First-principles data

Q: What does LDA give for a sheet of LiCdI3 (C2/m) (1 layer)?
A: The ionization potential is 6.5 eV.

Task: estimate the HSE06+D3(BJ) result for a 2D form of trigonal La$_2$GeI$_2$ (P-3m1) (layer count 3).
Answer: ionization potential 5.2 eV